First-principles data

At the transition-state theory on rev-vdW-DF2//r²SCAN+rVV10 level, pentakis(dimethylamido)tantalum adsorbed on methylated amorphous SiO2 with 2.8 Si-CH3/nm² and 1.4 OH/nm² (model of SiOCH) (1.45 nm² of surface per supercell) (remark: not checked against measurements; one patch of a glass that a learned potential made; the slab may have a lower form) shows a Arrhenius activation energy of molecular desorption (250 °C) of 0.76 eV, a log10 of the rate constant of molecular desorption in s⁻¹ (150 °C) of 10.6 and a log10 of the rate constant of molecular desorption in s⁻¹ (250 °C) of 12.3.